LDA predicts that a (101)-oriented surface of NaPoSe₂ (space group I4₁/amd, no. 141) (d_slab = 5.3 Å) has a mean density of states in a window of roughly ±0.2 eV centred on EF of 0.418 states/eV per atom.
GGA-PBEsol gives a (110)-oriented surface of AgAu₂CuSn₂ (space group Cmme, no. 67) (d_slab = 8.0 Å) a mean density of states in a window of roughly ±0.2 eV centred on EF of 0.379 states/eV per atom.
GGA-PBEsol gives the (110) surface of TaCu2Al (space group P4/mmm) (4.0 Å film) (remark: doubtful) a mean density of states in a window of roughly ±0.2 eV centred on EF of 0.734 states/eV per atom.
HSE06 gives TaTi (space group Cmmm, no. 65) a mean density of states in a window of roughly ±0.2 eV centred on EF of 1.096 states/eV per atom.
r²SCAN predicts that a (100)-oriented surface of B₂IrNi₃ (space group C2/m, no. 12) (d_slab = 11.3 Å) has a mean density of states in a window of roughly ±0.2 eV centred on EF of 0.485 states/eV per atom.
r²SCAN predicts that a (101̄0)-oriented surface of PPd₆Sb₂ (space group P6̄2m, no. 189) (d_slab = 12.0 Å) has a mean density of states in a window of roughly ±0.2 eV centred on EF of 0.441 states/eV per atom.
r2SCAN+SOC gives a (100)-oriented surface of Au₃V (space group P4/nmm, no. 129) (d_slab = 9.3 Å) a mean density of states in a window of roughly ±0.2 eV centred on EF of 0.455 states/eV per atom.
r²SCAN predicts that a (0001)-oriented surface of AlFe₂ (space group P3̄m1, no. 164) (d_slab = 5.1 Å) has a mean density of states in a window of roughly ±0.2 eV centred on EF of 0.334 states/eV per atom, a spin polarization near EF of -21.25 %, a largest local magnetic moment (spin contribution) of 2.728 Bohr magnetons and an element-resolved orbital moment for the most magnetic element of 0.045 Bohr magnetons.
rev-vdW-DF2 gives a (010)-oriented surface of As₃BiPd₄ (space group Imm2, no. 44) (d_slab = 12.0 Å) a mean density of states in a window of roughly ±0.2 eV centred on EF of 0.540 states/eV per atom.
HSE06 gives a (0001)-oriented surface of Pt₃Zn₂ (space group R3̄m, no. 166) (d_slab = 10.6 Å) a mean density of states in a window of roughly ±0.2 eV centred on EF of 0.395 states/eV per atom.
HSE06 gives a (100)-oriented surface of Al₃GaLa (space group I4mm, no. 107) (d_slab = 8.5 Å) a mean density of states in a window of roughly ±0.2 eV centred on EF of 0.360 states/eV per atom.
r2SCAN+D3(BJ) gives Pt₃S₂Se₃Te (space group Cm, no. 8) a mean density of states in a window of roughly ±0.2 eV centred on EF of 0.103 states/eV per atom.